First-principles data

Crystal & Space group & Case & Method & Remark & a_iso(⁶⁷Zn) [MHz] & Axial hyperfine parameter b(⁶⁷Zn) (where A∥ = a + 2b) [MHz] \\
\hline
wurtzite ZnO & P63mc & Rh on Zn's site, charge 0, spin 3/2, about C3v symmetry, nucleus: Zn with 4 O at 1.96 to 1.98 Å, 3.27 Å from the atom with the most spin, mean of 6 alike & r2SCAN on HSE06 geometries & the isotropic part lacks core polarization & -0.83 & -0.24 \\